DFT results

With r2SCAN, we obtain for W$_\text{Sn}$ in rock-salt SnSe (1/16 substitution) a substitution energy E$_{sub}$ of 3.07 eV.
With r2SCAN, we obtain for Sn$_\text{Si}$ (site 4 of 4) in WSi$_4$C$_5$ (R3m) (1/16 substitution) (remark: doubtful: the cells may differ in a second way, such as a distortion that only some of them made, so their differences needn't come from the stated change) a substitution energy E$_{sub}$ of 2.94 eV.
With r²SCAN+D3(BJ), we obtain for In$_\text{Ga}$ in Au$_2$GaSn$_2$ (Cmc2$_1$) (1/6 substitution) a substitution energy E$_{sub}$ of 0.06 eV.
With r²SCAN+rVV10, we obtain for Hf substituting for Ca in Ca2Pd2Si (Fdd2) (1 in 12) (remark: doubtful: it includes the strain energy of another functional's geometry) a substitution energy E$_{sub}$ of 1.50 eV.
With r²SCAN+SOC, we obtain for Pt$_\text{Pb}$ in PbO$_2$ (Pnma) (1/8 substitution) (remark: doubtful: it includes the strain energy of another functional's geometry) a substitution energy E$_{sub}$ of 0.64 eV.
With r²SCAN+rVV10, we obtain for Ta$_\text{V}$ in CsVN$_2$ (Fd-3m) (1/8 substitution) a substitution energy E$_{sub}$ of -0.37 eV.
With HSE06, we obtain for Hf substituting for Zr (8-fold site) in Zr5Pb3Te (P63/mcm) (1 in 20) a substitution energy E$_{sub}$ of 0.46 eV.
Calculations on W$_\text{In}$ in NaCl-type InSe (1/16 substitution) with PBEsol (remark: doubtful) yield a substitution energy E$_{sub}$ of 1.48 eV.
With PBEsol, we obtain for C$_\text{N}$ (next to 1 Cr, 1 Ti and 4 W) in TiWCr$_2$N$_2$ (P4mm) (1/8 substitution) a substitution energy E$_{sub}$ of 0.96 eV.
Calculations on Zn$_\text{Ga}$ (site 3 of 6) in Ga$_6$PAs$_5$ (Pm) (1/12 substitution) with LDA (remark: doubtful: it includes the strain energy of another functional's geometry) yield a substitution energy E$_{sub}$ of 0.74 eV.
With OFR2, we obtain for Ca$_\text{Sr}$ in BaSr$_2$AlO$_4$F (I4/mcm) (1/8 substitution) (remark: doubtful: it includes the strain energy of another functional's geometry) a substitution energy E$_{sub}$ of -0.05 eV.
Calculations on Cl$_\text{Ga}$ in hexagonal GaTe (1/16 substitution) with r²SCAN+D3(BJ) (remark: doubtful: it includes the strain energy of another functional's geometry) yield a substitution energy E$_{sub}$ of 0.92 eV.